DFT results

Q: What does r2SCAN give for ordered In0.4Al0.6N [I-4m2, #119]?
A: The density is 5.144 g/cm³, the mean distance to the nearest neighbour is 1.958 Å, the lattice constant a is 3.254 Å, the lattice constant c is 23.21 Å and the mean distance from the N site to its 4 nearest neighbours is 2.004 Å.

Task: estimate the LDA result for WVAl [P3m1, #156].
Answer: density of states within about 0.2 eV of the Fermi level 0.468 states/eV per atom and mean Fermi velocity 3.569 10⁵ m/s

Task: estimate the PBEsol result for SnAlAgS4 [I-4, #82].
Answer: lowest optical phonon at the zone centre (negative if imaginary) 58.06 cm⁻¹, mean electronic relative permittivity 6.829, mean lattice thermal conductivity at 300 K 2.763 W/(m K), lattice thermal conductivity across the c axis at 300 K 2.711 W/(m K), lattice thermal conductivity along the c axis at 300 K 2.867 W/(m K) and mean lattice thermal conductivity at 300 K with a single isotope of each element 2.786 W/(m K)

Task: estimate the PBEsol result for AlCo2Ta [Fm-3m, #225] (-1.5% [110] uniaxial strain).
Answer: volume 13 Å³ per atom

Task: estimate the PBEsol result for Cs2SI3ClBr2 [Fmm2, #42].
Answer: longitudinal speed of sound in a polycrystal 2.070 km/s, transverse speed of sound in a polycrystal 1.151 km/s and elastic Debye temperature 115.7 K

Q: What does SevenNet-l3i5 (machine-learned potential) give for Zr2As [I4/mmm, #139] (external pressure of 8 GPa) (remark: without LO-TO splitting)?
A: The highest zone-center phonon frequency is 273 cm⁻¹.

Q: What does PET-MAD-S 1.6 (machine-learned potential) give for ScAgFr2Br2Cl4 [I4/mmm, #139] (remark: without LO-TO splitting)?
A: The highest zone-center phonon frequency is 273 cm⁻¹.

Q: What does PBEsol give for Zn2InMo [P4/mmm, #123] (remark: doubtful: the cell is unstable against strain in DFT)?
A: The elastic constant C11 is 190.8 GPa, the elastic constant C12 is 76.40 GPa, the elastic constant C13 is 55.72 GPa, the elastic constant C33 is 117.5 GPa and the elastic constant C44 is -57.80 GPa.

Task: estimate the PBEsol result for Os3As2 [P-3m1] (+1.5% shear strain between [0001] and [11-20]) (remark: without LO-TO splitting).
Answer: highest zone-center phonon frequency 277 cm⁻¹

Q: What does HSE06 give for BaPd2P2 [I4/mmm]?
A: The density of states within about 0.2 eV of the Fermi level is 0.495 states/eV per atom.

Q: What does PBEsol give for Au3Sr2Si [Pmm2, #25]?
A: The lowest optical phonon at the zone centre (negative if imaginary) is 54.54 cm⁻¹.

Task: estimate the LMBJ result for SrAgRhH6 [F-43m].
Answer: mean electron effective mass 0.71 electron masses